{"formula": "alpha-trisilicon tetranitride", "sg": "P31c, no. 159", "case": "manganese interstitial", "xc": "DFT-r2SCAN", "d_NN(Mn–Si) at q = -3 [Å]": 2.16}